Computed values

Within HSE06@PBE, a two-dimensional structure of cadmium dichloride is found to have a calculated smallest direct gap of 5.309 eV.
Within MACE-MPA-0 (machine-learned potential), MgCdSi2As4 (I-4, tetragonal) is found to have a volume of 24 Å³/atom.
Within PBE+D3(BJ), a two-dimensional structure of SnSSe (remark: doubtful) is found to have an ionization energy of 6.3 eV.
A two-dimensional structure of tin ditelluride (2L, θ = 180°, Te atop Te) was studied in r2SCAN+D3(BJ) (remark: doubtful), where its density of states within about 0.2 eV of the Fermi level equals 0.359 states/eV per atom.